CdZnTe$_2$(001)/Bi interface / r2SCAN with HSE06 band edges (remark: this method failed a lab check: a barrier's change between two contacts on one III–V crystal; this method failed a lab check: a barrier's change between two nitrides or other such compounds on Si or Ge) / electron Schottky barrier: 0.97 eV / hole Schottky barrier: 0.51 eV
I-42d AgAlTe2(110) on I-42d CuInTe2(110) / r2SCAN+rVV10 / ideal work of adhesion: 0.88 J m-2 / minimum atom–atom separation across the interface: 2.60 Å / potential energy step across the interfacial dipole layer: 0.08 eV
SiGe(110) grown on SiO$_2$(100) (P4$_1$2$_1$2) / r2SCAN+rVV10 / closest atomic contact across the interface: 1.67 Å
CdTe(110)/ScNi$_2$Ga interface / DFT (r2SCAN) / interfacial energy γ: 0.16 J m-2
TaC(100) grown on InSb(110) / r2SCAN+rVV10 (remark: this method failed a lab check: work of separation) / ideal work of separation (W$_{sep}$): 0.74 J m-2
BaZrO$_3$/SrSnO$_3$ heterojunction, pseudomorphic on BaSnO$_3$(001) / a dielectric-dependent hybrid + spin-orbit coupling (remark: this method failed a lab check: barrier for electrons) / CBO (second layer relative to the first layer): -1.554 eV
Pb$_3$La/a-Al$_2$O$_3$ / DFT (r2SCAN) (remark: a learned potential made the glass) / separated-electrode WF: 3.064 eV / work of separation with slabs frozen at the interface geometry: 1.044 J m-2
Ti3Bi on amorphous HfO2 / r2SCAN with HSE06 band edges (remark: a learned potential made the glass; doubtful) / hole Schottky barrier: 4.45 eV
I-42d AgInSe2(110) on F-43m CdSe(110) / r2SCAN+rVV10 with dielectric-dependent hybrid r2SCAN band edges (remark: not checked against measurements) / VBO (film relative to the substrate): 0.49 eV / CBO (film relative to the substrate): -0.22 eV
1L HfS$_2$/Mo(110) / r2SCAN+rVV10 with HSE06 band edges (remark: the sheet didn't stay whole; this method failed a lab check: a barrier's change between two contacts, against spectra) / electron Schottky barrier: 0.443 eV / hole Schottky barrier: 1.61 eV
Fm-3m Ir2P(110) on Pnma Tl2BeF4(001) / r2SCAN+rVV10 (remark: this method failed a lab check: work of separation) / ideal work of separation (W$_{sep}$): 0.77 J m-2
β-Al$_{0.25}$In$_{0.5}$Ga$_{1.25}$O$_3$/β-In$_{0.5}$Ga$_{1.5}$O$_3$ heterojunction, pseudomorphic on β-Al$_{0.25}$In$_{0.5}$Ga$_{1.25}$O$_3$(010) / a dielectric-dependent hybrid + spin-orbit coupling / CBO (second layer relative to the first layer): -0.193 eV / theoretical band gap of the first layer: 4.544 eV / theoretical band gap of the second layer: 4.416 eV
BP(001)/NiAs interface / DFT (r2SCAN) / interfacial energy γ: 0.83 J m-2
Hf$_3$Te$_2$(001) grown on MgO(100) / r2SCAN+rVV10 / closest atomic contact across the interface: 3.31 Å / dipole potential step across the interface: -0.05 eV
Pd(111)/Mo$_5$Si$_3$(101) (W5Si3 structure) / r2SCAN+rVV10 / equilibrium interface separation d$_{eq}$: 1.82 Å
IrPt on amorphous ZrO2 / r2SCAN with HSE06 band edges (remark: a learned potential made the glass; doubtful) / hole Schottky barrier: 2.867 eV